GGA-PBEsol predicts that ScTl2InCl6 [R3] (remark: without LO-TO splitting) has an ω_max(Γ) of 269 cm⁻¹.